1. Sr2Pd4P3 (space group #119), (1 0 0) facet, thickness t = 4.2 Å: r²SCAN+rVV10 surface energy σ 1.38 J m-2
2. Tl2HgGeTe4 (space group #121), (0 0 1) facet, thickness t = 10.5 Å: HSE06 (remark: doubtful: it includes the strain energy of another functional's geometry) surface energy σ 0.49 J m-2
3. Y4ScSb5 (space group #87), (1 0 0) facet, thickness t = 19.1 Å: r2SCAN surface energy σ 0.81 J m-2
4. Sr2AgAl (space group #11), (0 1 0) facet, thickness t = 7.0 Å: PET-OMAD-S (machine-learned potential) surface energy σ 0.60 J m-2
5. Y2Pt2Sn (space group #127), (1 0 0) facet, thickness t = 3.8 Å: r²SCAN+SOC surface energy σ 1.44 J m-2
6. PdAuNiSn2 (space group #156), (11-20) facet, thickness t = 4.4 Å: HSE06 (remark: doubtful: it includes the strain energy of another functional's geometry) surface energy σ 0.90 J m-2
7. LaScP (space group #139), (1 0 0) facet, thickness t = 6.3 Å: HISS+SOC (remark: doubtful: it includes the strain energy of another functional's geometry) surface energy σ 1.01 J m-2
8. SrAgCu (space group #187), (11-20) facet, thickness t = 11.2 Å: PBEsol surface energy σ 0.86 J m-2
9. Ni2Cu (space group #15), (0 0 1) facet, thickness t = 10.1 Å: PBEsol surface energy σ 2.03 J m-2
10. AgAl8 (space group #139), (1 0 0) facet, thickness t = 12.8 Å: PBEsol surface energy σ 1.17 J m-2
11. GdVO4 (space group #88), (0 0 1) facet, thickness t = 11.3 Å: MACE-MPA-0 (machine-learned potential) surface energy σ 0.68 J m-2
12. AcOBr (space group P4/nmm), (101) surface, 11.1 Å film: MACE-MPA-0 (machine-learned potential) surface energy σ 0.73 J m-2
13. ZrTiPd (space group #123), (1 1 0) facet, thickness t = 9.0 Å: r²SCAN+D3(BJ)-ATM surface energy σ 2.10 J m-2
14. Mo3Cr (space group #123), (1 1 0) facet, thickness t = 4.3 Å: r2SCAN surface energy σ 2.91 J m-2
15. PtPd (space group P-6m2), (11-20) surface, 6.8 Å film: EAM (force field) surface energy σ 2.20 J m-2
16. TaWMo (space group #107), (1 1 0) facet, thickness t = 13.5 Å: LDA (remark: doubtful: it includes the strain energy of another functional's geometry) surface energy σ 3.50 J m-2
17. CoSnF6 (space group #148), (10-10) facet, thickness t = 6.0 Å: HSE12 (remark: doubtful: it includes the strain energy of another functional's geometry) surface energy σ 0.57 J m-2
18. SrMgAu2Ge2 (space group #164), (11-20) facet, thickness t = 4.4 Å: TM (remark: doubtful: it includes the strain energy of another functional's geometry) surface energy σ 0.98 J m-2
19. Ba2N (space group #166), (11-20) facet, thickness t = 9.9 Å: r2SCAN (remark: doubtful: it includes the strain energy of another functional's geometry) surface energy σ 0.33 J m-2
20. Co4InS8 (space group F-43m), (001) surface, 14.4 Å film: PBEsol surface energy σ 0.34 J m-2
21. Cu2In2Sb (space group C2/m), (110) surface, 10.5 Å film: r2SCAN (remark: doubtful: it includes the strain energy of another functional's geometry) surface energy σ 0.24 J m-2
22. LaScPt2Ge2 (space group #164), (10-10) facet, thickness t = 3.8 Å: PBEsol surface energy σ 1.76 J m-2
23. LiInSe2 (space group #166), (10-10) facet, thickness t = 5.6 Å: PBEsol surface energy σ 0.60 J m-2
24. La2AuP2O (space group #12), (1 1 0) facet, thickness t = 11.9 Å: MACE-MPA-0 (machine-learned potential) surface energy σ 1.09 J m-2